Computed values

| formula | system | functional | remark | result |
|---|---|---|---|---|
| reaction RuCp2* → Ru(Cp)* + (Cp)* on Ru(0001) precovered with 7.5 CO per nm² | periodic surface cell of 1.59 square nanometres | rev-vdW-DF2 | this method missed its lab check on clean surfaces' barriers; any barrier to entering the layer is left out; DFT didn't follow the whole path | saddle-point energy with respect to the gaseous reactant -0.36 eV |
| N2H4* → NH2NH* + H* on acac-precovered Rh(211) (1.7 acac/nm²) | 1.78 nm² cell, acac: acetylacetonate | optB88-vdW//rev-vdW-DF2 | the same calculation in rev-vdW-DF2 missed its lab check on clean surfaces' barriers; any barrier to entering the layer is left out | saddle-point energy with respect to the gaseous reactant -0.94 eV |
| MoO2I2(a) → MoO2I(a) + I(a) on the Mo(110) surface with a preadsorbed zinc density of 14.3 atoms/nm² | periodic surface cell of 1.12 square nanometres | RPBE//rev-vdW-DF2 | the top lies below the separated reactants or products | saddle-point energy with respect to the gaseous reactant 0.05 eV; ETS(covered) − ETS(clean), both relative to the gas phase 3.74 eV |
| reaction Ti(N(CH3)2)3(Cp)* → Ti(cyclo[CCHCHCHCH])(N(CH3)2)3* + H* on Si-terminated C54-TiSi2(111) precovered with 13.2 H per nm² | periodic surface cell of 1.82 square nanometres | optB88-vdW//rev-vdW-DF2 | the same calculation in rev-vdW-DF2 missed its lab check on clean surfaces' barriers; the layer has a lower arrangement that the search missed; the surface itself rearranges; counts from the reactant's rearranged layer; the top may be too high, as its layer is in a higher form than the reactant's; the search may have missed a lower arrangement of the layer; may include a further rebuilding of the surface | saddle-point energy with respect to the gaseous reactant 0.38 eV |